r2SCAN gives the recoil ejection of AlBr from the surface of Br/Al(111) at a coverage of 3.6 atoms/nm² (AlBr recoiling as a unit along the outward normal, bound to the surface by 6 Al–Al bonds, its Al initially 2.35 Å below the uppermost atom, 0.83 nm² supercell at 0 K) (remark: this method missed its lab check on differences between elements' cohesive energies) an energy required to fully detach neutral AlBr without re-optimisation of either fragment of 2.43 eV.